First-principles data

tetragonal LaNbO8ScTa in I-4, No. 82; PBE (remark: doubtful: the cell and its end members may not have kept one structure); ΔE_mix vs. I-4 LaScNb2O8 and I-4 LaScTa2O8: 1.318 meV atom⁻¹